Simulation summary

Experimentally, unstrained ZnS (sphalerite, F-43m) has an electronic permittivity of 5.2. Experimentally, unstrained ZnS (zincblende, F-43m) has a refractive index of 2.3.
Q: What does r2SCAN+D3(BJ)-ATM give for zincblende zinc sulphide (space group F-43m, cubic) (+6.75% shear, axes [110] and [001])?
A: The lowest Γ-point phonon frequency excluding acoustic modes (imaginary reported as negative) is 271.1 cm⁻¹, the average high-frequency dielectric constant is 5.466 and the long-wavelength refractive index n_∞ averaged over polarisation directions is 2.338.